Within TASK, H interstitial near the amorphous Al2O3/amorphous InGaZnO4 interface (0.1 Å into the amorphous Al2O3 from interface 2, bonded to 1 O at charge +1, bonded to 1 Ga at charge -1) (remark: one site in one model; one charge is only metastable; its depth differs with its charge; the same calculation in HSE06 missed its lab check) is found to have a transition level above valence band of amorphous InGaZnO4 (+1/-1) of 3.36 eV.
missing O atom near the interface of amorphous SiO2 with amorphous InGaZnO4 (0.3 Å into the amorphous SiO2 from interface 1) was studied in HSE06 (remark: one site in one model; a metastable level; this method missed its lab check), where its transition level above valence band of amorphous InGaZnO4 (+1/0) equals 2.39 eV.